We ran r2SCAN+U on Mn₂RuO₆ in P4₂/mnm, No. 136 and found that its spin polarisation of the current along its most favourable direction is 0.0 %, its maximal altermagnetic spin-splitting energy is 0.00 eV, its average altermagnetic spin splitting is 0.000 eV and its energy of the lowest non-altermagnetic order relative to the lowest altermagnetic order is -36.3 meV per magnetic atom.
We ran r2SCAN+rVV10 on Cs₂CoPd₂Se₄ in Fmmm, No. 69 and found that its spin polarisation of the current along its most favourable direction is 0.0 %, its maximal altermagnetic spin-splitting energy is 0.00 eV and its average altermagnetic spin splitting is 0.000 eV.
When Na₂MnBr₄ in Cmmm, No. 65 is calculated with r2SCAN+U+rVV10, the spin polarisation of the current along its most favourable direction is 0.0 %, the maximal altermagnetic spin-splitting energy is 0.00 eV and the average altermagnetic spin splitting is 0.000 eV.
When CuO in P42/mmc is calculated with DFT (r2SCAN), the spin polarisation of the current along its most favourable direction is 0.0 %, the maximal altermagnetic spin-splitting energy is 0.00 eV, the average altermagnetic spin splitting is 0.000 eV and the energy of the lowest non-altermagnetic order relative to the lowest altermagnetic order is -15.4 meV per magnetic atom.
We ran r2SCAN+rVV10 on Mn2SbI in P4mm and found that its spin polarisation of the current along its most favourable direction is 0.0 %, its maximal altermagnetic spin-splitting energy is 0.00 eV, its average altermagnetic spin splitting is 0.000 eV and its energy of the lowest non-altermagnetic order relative to the lowest altermagnetic order is -0.5 meV per magnetic atom.
When BaHoFe₄O₇ in C2, No. 5 is calculated with r2SCAN+U, the spin polarisation of the current along its most favourable direction is 0.0 %, the maximal altermagnetic spin-splitting energy is 0.00 eV, the average altermagnetic spin splitting is 0.000 eV and the energy of the lowest non-altermagnetic order relative to the lowest altermagnetic order is -125.7 meV per magnetic atom.
We ran r2SCAN+rVV10 on K₂MnS₂ in Ibam, No. 72 and found that its spin polarisation of the current along its most favourable direction is 0.0 %, its maximal altermagnetic spin-splitting energy is 0.00 eV and its average altermagnetic spin splitting is 0.000 eV.
We ran DFT (r2SCAN) on K₂NaCuF₆ in Fm3̄m, No. 225 and found that its spin polarisation of the current along its most favourable direction is 0.0 %, its maximal altermagnetic spin-splitting energy is 0.00 eV and its average altermagnetic spin splitting is 0.000 eV.
We ran r2SCAN+U on dwornikite (NiSO₄·H₂O) and found that its spin polarisation of the current along its most favourable direction is 0.0 %, its maximal altermagnetic spin-splitting energy is 0.00 eV, its average altermagnetic spin splitting is 0.000 eV and its energy of the lowest non-altermagnetic order relative to the lowest altermagnetic order is -1.5 meV per magnetic atom.
When CrVS3 in P-31c is calculated with DFT (r2SCAN), the spin polarisation of the current along its most favourable direction is 0.0 %, the maximal altermagnetic spin-splitting energy is 0.00 eV, the average altermagnetic spin splitting is 0.000 eV and the energy of the lowest non-altermagnetic order relative to the lowest altermagnetic order is -6.1 meV per magnetic atom.
When NiF₃ in C2/c, No. 15 is calculated with r2SCAN+U, the spin polarisation of the current along its most favourable direction is 0.0 %, the maximal altermagnetic spin-splitting energy is 0.00 eV, the average altermagnetic spin splitting is 0.000 eV and the energy of the lowest non-altermagnetic order relative to the lowest altermagnetic order is -433.8 meV per magnetic atom.
We ran DFT (r2SCAN) on FeC₂N₄H₂ in Pnnm, No. 58 and found that its spin polarisation of the current along its most favourable direction is 0.0 %, its maximal altermagnetic spin-splitting energy is 0.00 eV, its average altermagnetic spin splitting is 0.000 eV and its energy of the lowest non-altermagnetic order relative to the lowest altermagnetic order is 0.0 meV per magnetic atom.
We ran r2SCAN+U on Ba₂NiTeO₆ in R3̄m, No. 166 and found that its spin polarisation of the current along its most favourable direction is 0.0 %, its maximal altermagnetic spin-splitting energy is 0.00 eV and its average altermagnetic spin splitting is 0.000 eV.
We ran DFT (r2SCAN) on MnFeO₂(OH)₂ in Fdd2, No. 43 and found that its spin polarisation of the current along its most favourable direction is 0.0 %, its maximal altermagnetic spin-splitting energy is 0.00 eV, its average altermagnetic spin splitting is 0.000 eV and its energy of the lowest non-altermagnetic order relative to the lowest altermagnetic order is -65.3 meV per magnetic atom.
We ran DFT (r2SCAN) on Cs₄IrO₄ in C2/m, No. 12 and found that its spin polarisation of the current along its most favourable direction is 0.0 %, its maximal altermagnetic spin-splitting energy is 0.00 eV and its average altermagnetic spin splitting is 0.000 eV.
We ran DFT (r2SCAN) on GdMnGe in Pnma, No. 62 and found that its spin polarisation of the current along its most favourable direction is 0.0 %, its maximal altermagnetic spin-splitting energy is 0.00 eV, its average altermagnetic spin splitting is 0.000 eV and its energy of the lowest non-altermagnetic order relative to the lowest altermagnetic order is -30.1 meV per magnetic atom.